First-principles data

1. ordered Hf0.2Zr0.8O2 [I4/m, #87]: DFT (PBE) cell length a 8.083 Å, lattice parameter c 5.112 Å